First-principles data

formula  case  functional  remark  result
hydroxylated monoclinic HfO2(-111), with 2.3 terminal OH and 2.3 bridging OH per nm², after adding 3.1 HF per nm²  one impact of a neutral 25 eV Ar atom, incident along the normal, aimed at a point 0.1 Å from the highest Hf atom, on a line that passes 0.69 Å from F 0.3 Å above the top and 0.10 Å from Hf 1.6 Å below the top, slab at 0 K, depths below the host's highest atom, negative above it  r2SCAN molecular dynamics  one trajectory, not a mean  depth of the incident particle at 58.3 fs -0.13 angstrom; depth of the incident particle at 96.4 fs -0.74 angstrom; depth of the incident particle at 118.4 fs -1.31 angstrom; depth of the incident particle at 140.4 fs -1.92 angstrom; depth of the incident particle at 181.6 fs -3.06 angstrom
Mn substituting for Si at the Σ5 (310)[001] symmetric tilt grain boundary in fluorite NiSi2  one solute atom per 0.92 nm²  RPBE  not checked against measurements; may depend strongly on the coverage; the fracture surfaces are metastable; the cut leaves faces that lie above the crystal's plain ones  Δ(2γ_int) per solute atom in the Rice-Wang model, solute at its most stable site on either fracture surface (negative = embrittling) 0.27 eV